Computed values

1. a-SiO2 with an OH site density of 4.1 sites/nm², reaction [CH3O3S]* + Ru(EtCp)2 → EtCp* + [CH3O3S]Ru(EtCp) (Ru(EtCp)2 = bis(ethylcyclopentadienyl)ruthenium) at a full inhibitor layer of methanesulfonic acid (bound by MeSO3H + OH* → CH3SO3* + H2O; 3.4 per nm²), less one molecule per cell,, 1.45 nm² cell, gas at 10 Pa: transition-state theory on HSE06-D3(BJ)//r2SCAN+rVV10 (remark: not checked against measurements; from a constrained structure, not a true saddle; one patch of a glass that a learned potential made; the constraint may raise the top; the slab has a lower form; with estimated vibrations) base-10 logarithm of the per-site net rate in s⁻¹ at 150 °C, assuming no competing reactions -42.1, base-10 logarithm of the per-site net rate in s⁻¹ at 250 °C, assuming no competing reactions -34.7, base-10 logarithm of the per-site net rate in s⁻¹ at 350 °C, assuming no competing reactions -29.6